| formula | symmetry | system | functional | result | measured |
|---|---|---|---|---|---|
| Hf₂ZnN | Cmcm, No. 63 | (011) surface plane | r2SCAN+rVV10 | work function φ 3.85 eV | - |
| Hf₃TiN₄ | R3̄m, No. 166 | - | linear response in r2SCAN | electron-phonon interaction constant λ 0.86 | - |
| Th₂In | I4/mcm, No. 140 | (110) surface plane | DFT-r2SCAN | specific surface energy 1.28 J m-2 | - |
| Hf2MoO6 | P-1 | - | r2SCAN+U | ΔE_f -3.21 eV atom⁻¹ | - |
| Ca₃Ta₂O₈ | I4₁/a, No. 88 | - | DFT-r2SCAN | mean atomic volume 13.1 Å3/atom | - |
| CsBeF₃ | Pnma, No. 62 | - | r2SCAN+rVV10 | magnetization M 0.00 Bohr magnetons per atom | - |
| PdAu₂Ga₃ | P3̄m1, No. 164 | - | DFT-r2SCAN | mean atomic volume 16.6 Å3/atom | - |
| CaZn₂As₂ | P3̄m1, No. 164 | - | DFT-HSE06 | calculated E_g^dir 1.23 eV; calculated band gap with SOC 1.12 eV; density 5.04 g cm⁻³; energy above the lowest-energy combination of other phases -99 meV per atom | density 5.06 g/cm³ (CaAl2Si2 type, X-ray density, X-ray diffraction) |